Calculated properties

| compound | system | method | remark | result |
|---|---|---|---|---|
| am-In2O3 | In atom (bonded to 6 O; 3.96 Å from the defect) at an O vacancy (charge +2; the missing O was bonded to 4 In; nearest metals In at 2.2 Å, In at 2.5 Å, In at 2.9 Å, In at 3.0 Å and In at 3.6 Å) | r2SCAN | such values missed their lab check, which had only other elements; a learned potential made the glass | QCC C_Q for In-115 -186 MHz; quadrupolar asymmetry 0.30 |
| melt-quenched amorphous InGaZnO4 (quench rate 3 K/ps) | In atom (bonded to 5 O; to 6 O without the defect; 2.52 Å from the defect) at interstitial H (charge -1; as a hydroxyl; nearest metals Ga at 2.4 Å, In at 2.5 Å, In at 2.8 Å, In at 3.2 Å and Zn at 3.3 Å) | LAK on r2SCAN geometries | such values missed their lab check, which had only other elements; a learned potential made the glass; it may ionize in a larger cell; metals trap two of the electrons, and in HSE06 such forms are almost never as stable as charge +1; includes a lasting rearrangement of the glass | QCC C_Q for In-115 -205 MHz |
| amorphous indium gallium zinc oxide with an atomic ratio of In:Ga:Zn = 10:1:1 | In atom (bonded to 5 O; 3.97 Å from the defect) at an O vacancy (charge +2; the missing O was bonded to 2 In, 1 Ga and 1 Zn; nearest metals Zn at 1.9 Å, In at 2.3 Å, In at 2.5 Å, Ga at 2.5 Å and Ga at 3.6 Å) | r2SCAN | such values missed their lab check, which had only other elements; a learned potential made the glass | QCC C_Q for In-115 268 MHz; quadrupolar asymmetry 0.89 |
| amorphous In-Ga-Zn oxide (In:Ga:Zn = 1:1:4) | In atom (bonded to 6 O; 3.61 Å from the defect) at interstitial H (charge -1; as a hydroxyl; nearest metals Ga at 2.5 Å, Zn at 2.6 Å, Zn at 2.6 Å, In at 2.6 Å and Zn at 2.7 Å) | r2SCAN | such values missed their lab check, which had only other elements; a learned potential made the glass; it may ionize in a larger cell; metals trap two of the electrons, and in HSE06 such forms are almost never as stable as charge +1 | QCC C_Q for In-115 247 MHz; quadrupolar asymmetry 0.53 |
| amorphous indium gallium zinc oxide with an atomic ratio of In:Ga:Zn = 1:3:2 | In atom (bonded to 5 O; 3.32 Å from the defect) at an O vacancy holding one H (charge +1; as H on metal; the missing O was bonded to 1 In and 2 Ga; nearest metals Ga at 1.9 Å, Ga at 1.9 Å, In at 2.7 Å, Zn at 3.4 Å and In at 3.5 Å) | LAK on r2SCAN geometries | such values missed their lab check, which had only other elements; a learned potential made the glass | QCC C_Q for In-115 -234 MHz |
| amorphous In-Ga-Zn oxide (In:Ga:Zn = 2:1:2) | In atom (bonded to 5 O; 3.08 Å from the defect) at interstitial H (charge +1; as a hydroxyl; nearest metals In at 2.5 Å, Zn at 2.7 Å, In at 2.8 Å, Ga at 2.9 Å and In at 3.1 Å) | HSE06 on r2SCAN geometries | such values missed their lab check, which had only other elements; a learned potential made the glass | QCC C_Q for In-115 182 MHz |
| amorphous indium gallium zinc oxide with an atomic ratio of In:Ga:Zn = 4:1:1 | In atom (neighbours O at 2.03, 2.04, 2.22 and 2.60 Å; H at 1.80 Å; nearest metal In at 3.32 Å; 1.8 Å from the defect) at an O vacancy holding one H (charge +1; as H on metal; the missing O was bonded to 4 In; nearest metals In at 2.0 Å, In at 2.1 Å, In at 2.2 Å, In at 2.8 Å and In at 3.7 Å) | r2SCAN | such values missed their lab check, which had only other elements; a learned potential made the glass | QCC C_Q for In-115 293 MHz; quadrupolar asymmetry 0.50 |
| amorphous indium gallium zinc oxide with an atomic ratio of In:Ga:Zn = 3:1:1 | In atom (bonded to 4 O at 2.01 to 2.13 Å), undefected host, quenched structure no. 2 | r2SCAN with semicore states | such values missed their lab check, which had only other elements; a learned potential made the glass | QCC C_Q for In-115 203 MHz |
| amorphous indium gallium zinc oxide with an atomic ratio of In:Ga:Zn = 1:2:1 | In atom (with a share of the trapped electrons; neighbours O at 2.12, 2.12, 2.17 and 2.31 Å; nearest metal Ga at 2.56 Å; 1.72 Å from the defect) at an O vacancy (charge 0; the missing O was bonded to 1 In, 2 Ga and 1 Zn; nearest metals Ga at 1.6 Å, In at 1.7 Å, Ga at 2.1 Å, Zn at 2.5 Å and Zn at 3.6 Å) | r2SCAN | such values missed their lab check, which had only other elements; a learned potential made the glass | QCC C_Q for In-115 -213 MHz; quadrupolar asymmetry 0.84 |
| amorphous In-Zn-O with In:Zn = 5:1 | In atom (bonded to 5 O; 2.78 Å from the defect) at interstitial H (charge -1; as a hydroxyl; nearest metals In at 2.6 Å, In at 2.7 Å, In at 2.8 Å, In at 2.9 Å and In at 2.9 Å) | LAK on r2SCAN geometries | such values missed their lab check, which had only other elements; a learned potential made the glass; it may ionize in a larger cell; metals trap two of the electrons, and in HSE06 such forms are almost never as stable as charge +1; includes a lasting rearrangement of the glass | QCC C_Q for In-115 -175 MHz |
| amorphous indium gallium zinc oxide with an atomic ratio of In:Ga:Zn = 4:2:3 | In atom (bonded to 6 O at 2.08 to 2.34 Å), undefected host, quenched structure no. 4 | r2SCAN | such values missed their lab check, which had only other elements; a learned potential made the glass; the sign means little, as η is near 1 | QCC C_Q for In-115 199 MHz; quadrupolar asymmetry 0.90 |
| amorphous indium gallium zinc oxide with an atomic ratio of In:Ga:Zn = 2:2:1 | In atom (bonded to 6 O at 2.12 to 2.27 Å), undefected host, quenched structure no. 1 | r2SCAN | such values missed their lab check, which had only other elements; a learned potential made the glass | QCC C_Q for In-115 166 MHz; quadrupolar asymmetry 0.66 |